{"compound": "CaAgVO4", "space_group": "Pnma", "method": "r2SCAN", "vibrational contribution to the free energy at 50 K [meV/atom]": 61, "vibrational contribution to the free energy at 100 K [meV/atom]": 58, "vibrational contribution to the free energy at 200 K [meV/atom]": 45, "vibrational contribution to the free energy at 298 K [meV/atom]": 23, "vibrational contribution to the free energy at 600 K [meV/atom]": -80, "vibrational contribution to the free energy at 1000 K [meV/atom]": -273}